Formula & Space group & System & Theory & Remark & Result \\
\hline
Cu2Sn3 & No. 167 & (0001) face, film 7.9 angstroms in thickness & HSE06 & doubtful: it includes the strain energy of another functional's geometry & surface formation energy 0.86 J/m² \\
ZnIn2SnAs4 & No. 121 & Au_Zn, on 1 of 4 sublattice sites & r²SCAN & - & lattice parameter a 5.979 Å; c 12.11 Å; mean dopant–neighbour distance over the 4 closest atoms 2.527 Å; relative variation of the volume per atom 0.685 % \\
YRh4Ga2Al & No. 166 & neutral Rh_Ga, 32-site supercell, all Δμ = 0 relative to the elemental phases & r²SCAN+SOC & doubtful: it includes the strain energy of another functional's geometry & formation energy 1.71 eV \\
Hf2ZrSnS8 & No. 12 & atomically thin sheet, 2 ML & rVV10 & - & reciprocal of the direction-averaged inverse hole effective mass 0.372 m₀ \\
ordered Mg0.2Hg0.8Se & No. 119 & - & N12-SX & - & computed E_g (direct) 0.358 eV \\
Zr3InN2 & P63/mmc & neutral N vacancy, 36-atom cell, from the pure elements & SG4 & doubtful: it includes the strain energy of another functional's geometry & formation energy 3.58 eV \\
Pd2Sn4Sb & No. 166 & Ag_Pd, on 1 of 8 sublattice sites & r²SCAN & - & density of electronic states g(E) within roughly 0.4 eV on either side of the Fermi level 0.434 states/eV per atom \\
BeAg2SiTe4 & I-4 & - & WC & doubtful & effective mass of electrons 0.11 m₀ \\
TiV5 & No. 12 & (110) face, film 14.5 angstroms in thickness & LDA & - & density of electronic states g(E) within roughly 0.2 eV on either side of the Fermi level 1.491 states/eV per atom \\
Co2In3 & No. 164 & - & PBEsol+DMFT & - & largest long-lived d-shell local moment in the paramagnetic state 0.403 Bohr magnetons; maximum instantaneous local moment of a d shell 1.432 Bohr magnetons; quasiparticle mass enhancement factor m*/m_b 1.674 \\
Ca2CoC & No. 122 & Sr_Ca, on 1 of 12 sublattice sites & r²SCAN+SOC & doubtful: it includes the strain energy of another functional's geometry & substitution energy 0.29 eV \\
MgPbSe2 & No. 12 & - & HSE06 & - & computed band gap E_g 1.49 eV \\
NaNiO6I & P312 & neutral Ni interstitial, 27-atom cell & PBEsol & doubtful & computed widest band gap in the vicinity of the Fermi level 0.242 eV \\
Ti2GaN MAX phase & - & - & HSE03 & - & density of electronic states g(E) within roughly 0.4 eV on either side of the Fermi level 0.336 states/eV per atom \\
cubic perovskite strontium ferrate(IV) & - & Rh_Fe, 25% Rh substitution & AM05 & - & density of electronic states g(E) within roughly 0.4 eV on either side of the Fermi level 0.390 states/eV per atom; spin polarisation of the electronic states near the Fermi level 10.64 %; net μ_spin per cell 11.53 Bohr magnetons; maximum site-projected spin moment 2.733 Bohr magnetons \\
Co3Pt5 & P4/mmm & (110) surface, 5.7 Å film & HSEsol & - & work function φ 5.20 eV \\
Fe3Co2Pt4 & No. 12 & - & EAM (force field) & without LO-TO splitting & maximum zone-center phonon frequency (no LO-TO splitting) 246 cm⁻¹ \\
RbKTlFeO4 & No. 82 & - & N12 & not the ground state & Hill-averaged shear modulus G_H 13.10 GPa; VRH Young's modulus 35.73 GPa; C11 90.68 GPa; C12 33.28 GPa; C13 41.52 GPa; C33 38.09 GPa \\
PtTe & No. 166 & Ca_Pt, 3.85% Ca substitution & vdW-DF3-opt2 & - & density of electronic states g(E) within roughly 0.4 eV on either side of the Fermi level 0.483 states/eV per atom \\
AlSCl & No. 156 & - & r²SCAN & - & computed band gap E_g 4.24 eV \\
SmCuSb2 & No. 129 & (100) face, film 4.3 angstroms in thickness & r²SCAN & - & density of electronic states g(E) within roughly 0.2 eV on either side of the Fermi level 0.929 states/eV per atom; spin polarisation of the electronic states near the Fermi level 73.94 %; maximum site-projected spin moment 5.716 Bohr magnetons \\
VCrRuGa & No. 216 & (110) face, film 8.4 angstroms in thickness & PBEsol & doubtful & ⟨d_NN⟩ 2.452 Å; geometric slab thickness excluding atomic radii 6.817 Å; shortest interatomic distance d_min 2.281 Å \\
V9Ir & No. 12 & (100) face, film 18.0 angstroms in thickness & vdW-DF2 & - & density of electronic states g(E) within roughly 0.2 eV on either side of the Fermi level 1.284 states/eV per atom \\
Fe3Co4NiB4 & No. 35 & Mn_Fe (next to 4 B, 8 Co, 1 Fe and 2 Ni), on 1 of 9 sublattice sites & r²SCAN+rVV10 & - & density of electronic states g(E) within roughly 0.4 eV on either side of the Fermi level 0.536 states/eV per atom; spin polarisation of the electronic states near the Fermi level -50.35 %; net μ_spin per cell 39.05 Bohr magnetons; maximum site-projected spin moment 2.907 Bohr magnetons \\
Ta2Nb4C3 & No. 8 & Mo_Nb (site 4 of 4), on 1 of 12 sublattice sites & r²SCAN & - & substitution energy 0.69 eV \\
Hf2Co2Zn & - & (010)-oriented film, slab thickness of about 10 Å, surface indexed in the ordered cell & PBEsol & - & work function φ 4.25 eV \\
LaScNiS3 & No. 11 & Cl_S (4-fold site), on 1 of 12 sublattice sites & PBEsol & - & substitution energy 0.66 eV \\
YLuBi2O8 & C2 & - & HSE06 & - & volume 12.9 Å³/atom \\
V2Sn2SSe7 & No. 8 & P_Se (site 5 of 7), 14.3% P substitution & LDA & - & density of electronic states g(E) within roughly 0.4 eV on either side of the Fermi level 0.657 states/eV per atom; spin polarisation of the electronic states near the Fermi level 17.18 %; net μ_spin per cell 1.053 Bohr magnetons; maximum site-projected spin moment 1.079 Bohr magnetons \\
Rh3AuZn4 & Pmmm & - & r²SCAN+rVV10 & - & density of electronic states g(E) within roughly 0.4 eV on either side of the Fermi level 0.315 states/eV per atom \\
Y4ZnAl & - & (101)-oriented film, ≈10 Å thick, Y → Sc substitution at the outermost Y sites & vdW-DF-cx & - & computed band gap E_g 0.00 eV \\
LuPdAl & No. 189 & (10-10) face, film 6.2 angstroms in thickness & HSE06 & doubtful & density of electronic states g(E) within roughly 0.2 eV on either side of the Fermi level 0.726 states/eV per atom \\